Computed values

a-InGaZnO4 (cooling rate 3 K/ps), hydroxyl's O at interstitial H (charge +1)
functional: r²SCAN with a full core hole
remark: such values missed their lab check; a learned potential made the glass; most sites include a lasting rearrangement of the glass
mean O K-edge XAS centroid shift over 15 sites, relative to the same atom in the defect-free structure: 0.93 eV
O K-edge absorption centroid shift relative to the same atom without the defect, minimum over 15 sites: 0.54 eV
defect-induced shift of the O K-edge XAS centroid for the same atom (highest of 15 sites): 1.30 eV
site-to-site variation in the centroid shift of the oxygen K-edge absorption spectrum (1σ, 15 sites): 0.23 eV

CH2CHCCH2O on Ru(10-15)
functional: rev-vdW-DF2
remark: this method missed its lab check
formation energy taking CH4(g), H2O(g) and H2(g) as reference states: 2.65 eV

amorphous SiO2 with a surface Si-CH3 density of 4.1 nm⁻², surface Si atom (bonded to 4 O; 2.2 Å below the adsorbate-free surface's top heavy atom) beside reacted acetylacetone (enol) (turned into C6H11O2 (with CH3 from the slab, on Si)), coverage 0.69 per nm²
functional: r²SCAN on r²SCAN+rVV10 geometries
remark: one small patch, and a learned potential made the glass; other products may be lower
Q_Bader of Si (ground state): 3.23 e
Q_Bader of Si (final state, incl. core-hole charge): 3.49 e